Calculated properties

Pd substituting for Cu in CoAuCuSn3 [P-3m1] (1 in 6) was studied in r²SCAN, where its lattice constant a equals 4.088 Å, its lattice parameter c equals 15.92 Å, its avg. dopant–NN distance (8 neighbors) equals 2.717 Å and its ΔV_atom/V_atom equals 0.537 %.